Mg₂In₄SbAs in Cc
functional: LAK
remark: doubtful: it includes the strain energy of another functional's geometry
enthalpy of mixing ΔH_mix from the Cm end members MgIn₂Sb and MgIn₂As: 10.53 meV atom⁻¹